Simulation summary

* 3C-silicon carbide, Pt dopant on a C site (Pt_C), charge +1, 1 unpaired electron, no free-carrier scattering, 1e20 defects/cm³: PBEsol (partly with r²SCAN force constants) + T-matrix and Boltzmann transport (remark: the same calculation in r2SCAN missed its lab check on dopants that give free carriers; the defect's scattering is probably a little low; leaves out scattering by the defect's spin or reorientation; from a small supercell, whose images affect the defect strongly; rough, as it relaxed to another structure than r2SCAN's; that move may be an artifact of one k-point; rough, as its distortion may be an artifact of one k-point) avg. phonon-defect scattering rate (ΔIFC only, f = 2 THz) 0.22 ns⁻¹, avg. phonon-defect scattering rate (ΔIFC only, f = 3 THz) 1.5 ns⁻¹, avg. phonon-defect scattering rate (ΔIFC only, f = 4 THz) 33 ns⁻¹, avg. phonon-defect scattering rate (ΔIFC only, f = 6 THz) 160 ns⁻¹, avg. phonon-defect scattering rate (ΔIFC only, f = 8 THz) 140 ns⁻¹, avg. phonon-defect scattering rate (ΔIFC only, f = 12 THz) 110 ns⁻¹